Simulation summary

crystal & case & functional & remark & result \\
\hline
V_O with added F near the a-La$_2$O$_3$/a-SiO$_2$ interface & a-La$_2$O$_3$ side of interface 1, d = 6.1 Å & HSE06 & one site in one model; a nearby site is lower; a lower state of another sort isn't counted; a lower structure may be missing; includes a wider rearrangement of the stack; not checked against measurements & energy required to remove the F atom to a free neutral atom at fixed defect charge +2 4.57 eV; energy released on binding a free F atom, with the Fermi level at mid-gap of amorphous La$_2$O$_3$ 6.05 eV \\
V_O with added F near the a-HfO$_2$/a-Al$_2$O$_3$ interface & a-HfO$_2$ side of interface 1, d = 1.9 Å & r²SCAN & one site in one model; not checked against measurements & energy required to remove the F atom to a free neutral atom at fixed defect charge 0 6.90 eV; energy required to remove the F atom to a free neutral atom at fixed defect charge -1 6.76 eV; energy required to remove the F atom to a free atom, with the Fermi level at the CBM of amorphous HfO$_2$ 6.06 eV \\
nitrogen-vacancy–fluorine complex near the interface of Si$_3$N$_4$-capped polar GaN & interface 1 (Si$_3$N$_4$ on Ga-polar GaN(0001)), 1.4 Å into the GaN & HISS & one site in one model; not checked against measurements & energy required to remove the F atom to a free neutral atom at fixed defect charge +2 6.48 eV; energy required to remove the F atom to a free neutral atom at fixed defect charge +1 3.83 eV; energy required to remove the F atom to a free neutral atom at fixed defect charge 0 4.61 eV; energy gain upon attaching an isolated fluorine atom with the electron chemical potential at the VBM of GaN 5.53 eV; F binding energy relative to the gas-phase atom (positive when bound, E$_F$ midway between the VBM and CBM of GaN) 5.23 eV \\
V_O with added F near the a-HfO$_2$/a-SiO$_2$ interface & a-HfO$_2$ side of interface 1, d = 5.5 Å & r²SCAN & one site in one model; not checked against measurements & energy required to remove the F atom to a free neutral atom at fixed defect charge +1 7.07 eV; energy required to remove the F atom to a free atom, with the Fermi level at the CBM of amorphous HfO$_2$ 6.24 eV \\
complex of added fluorine and a trivalent carbon center (back-bonded to three Si) near the interface in structural model 2 of SiO$_2$-covered polar-face 4H-SiC & interface 2 (SiO$_2$ on the carbon face, (000$\bar{1}$), of 4H-SiC), 1.0 Å into the 4H-SiC & HISS & one site in one model; the site was built around H, so may be tight; a lower structure may be missing; not checked against measurements & energy required to remove the F atom to a free neutral atom at fixed defect charge 0 3.49 eV; E$_b$(F) (free-atom reference, E$_F$ = E$_V$ of 4H-SiC, positive if bound) 3.49 eV; binding energy with respect to free atomic fluorine for a mid-gap Fermi level in 4H-SiC (positive means favourable) 3.49 eV; F removal energy referenced to the free atom at E$_F$ = E$_v$ + E$_g$ of 4H-SiC (positive if bound) 1.80 eV \\
Ga DB (N_3 back-bonds) with added F near the SiO$_2$/GaN(1$\bar{1}$00) interface & 0.6 Å from interface 1 on the GaN side & HISS & one site in one model; the site was built around H, so may be tight; a lower structure may be missing; not checked against measurements & energy required to remove the F atom to a free neutral atom at fixed defect charge 0 5.24 eV; energy gain upon attaching an isolated fluorine atom with the electron chemical potential at the VBM of GaN 1.96 eV; F binding energy relative to the gas-phase atom (positive when bound, E$_F$ midway between the VBM and CBM of GaN) 3.98 eV; BE w.r.t. free F atom (positive = bound, E$_F$ at GaN CB edge) 5.24 eV \\
vacancy on an O site with F incorporated, near the interface of Al$_2$O$_3$ on InP(001) with In termination & 0.1 Å into the amorphous Al2O3 from interface 1, the upper cation-terminated (001) face of InP against Al2O3 & r²SCAN & one site in one model; includes a wider rearrangement of the stack; a lower structure may be missing; not checked against measurements & energy gain upon attaching an isolated fluorine atom with the electron chemical potential at the VBM of InP 6.90 eV \\